{"formula": "Hf5N2", "sg": "C2/c", "case": "interstitial He", "xc": "r²SCAN", "binding energy of a single interstitial He atom [eV]": -2.81, "ΔV_rel(He_i) [Å³]": 4.7, "net cell magnetic moment change ΔM for one added He atom [μ_B]": 0.00}
{"formula": "CrB-type RuTh", "xc": "r²SCAN", "formation energy [eV/atom]": -0.54, "measured": "formation enthalpy -121.8 kJ/mol (orthorhombic, 298 K)"}
{"formula": "monoclinic AsIn₃Te₃(010) surface", "sg": "Cm", "xc": "r²SCAN", "ionization potential (IP) [eV]": 5.07}
{"formula": "monoclinic FeO₄Sb", "sg": "P2/c", "xc": "r2SCANh", "magnetization M [Bohr magnetons per atom]": 0.00}
{"formula": "tetragonal O₇Rb₂ThTi₂", "sg": "I4/mmm", "xc": "r²SCAN", "calculated direct band gap [eV]": 2.70, "calculated band gap including spin-orbit coupling [eV]": 2.62}
{"formula": "BiCuS", "sg": "P1", "case": "interstitial H", "xc": "r2SCAN, against HSE06's band edges", "E_f(H_i⁺, E_F = E_VBM) [eV]": 0.91}
{"formula": "tetragonal Be₄Mg₃P₁₆Si₈Sr", "sg": "P-4", "xc": "LAK", "atomic volume [Å^3/atom]": 19.6}
{"formula": "monoclinic Be₂MgSe₄Zn", "sg": "Pc", "xc": "HSE06", "calculated E_gap [eV]": 3.71}
{"formula": "Zn7Ge(SH)8Cl8", "sg": "P1", "case": "(101) surface", "xc": "r²SCAN", "remark": "perhaps lowered by a distortion", "surface energy γ [J m-2]": 0.24}
{"formula": "tetragonal CaSeSnTe", "sg": "P4/mmm", "xc": "r2SCAN+rVV10", "magnetization M [Bohr magnetons per atom]": 0.00}
{"formula": "orthorhombic BaCaN₄Si₂", "sg": "Pbcm", "xc": "r2SCAN+rVV10", "magnetization M [Bohr magnetons per atom]": 0.00}
{"formula": "rhombohedral CsN₄Zr₃", "sg": "R-3m", "xc": "a learned potential, on slabs that it relaxed and DFT didn't", "Wulff area fraction of the main facet family from slabs relaxed with a machine-learning potential but not with DFT [%]": 66, "elongation of the Wulff construction from slabs optimized with a machine learning interatomic potential but not with DFT": 1, "sphericity of the equilibrium crystal shape from slabs relaxed with a machine-learning potential rather than DFT": 0.61}